[RPBE//rev-vdW-DF2] CH2OH adsorbed on Ru(10-15) precovered with 1.8 PhEt per nm², 1.69 nm² cell, PhEt: ethylbenzene (remark: the same calculation in rev-vdW-DF2 missed its lab check on clean surfaces; the clean surface's cell may differ in width): ΔΔE_ads vs. clean surface (positive = weaker binding) = 0.32 eV
[rev-vdW-DF2] HCl adsorbed on Mo(110) already carrying 8.9 Cl adatoms per square nanometre, surface cell area 1.12 nm² (remark: this method missed its lab check on clean surfaces; an adsorbed state may be short-lived; it binds differently on the clean surface): ΔΔE_ads vs. clean surface (positive = weaker binding) = 0.17 eV